Crystal	Symmetry	System	Functional	Remark	E_vac − E_CBM [eV]
Mo₂WSe₃Te₃	-	neutral antisite Te on the Se sublattice (Te_Se) (next to 3 Mo) in a sheet, cell size N_atoms = 27	LDA	doubtful	3.83
Al₂InAs₃	Cc, no. 9	(010) face, 18.5 Å slab	r2SCAN+D4	-	4.02
CdI2	P-3m1	sheet, 3 layers	mBEEF	-	4.00
CsKAgSb	Ama2	(110) surface, 12.8 Å film	HISS	-	2.70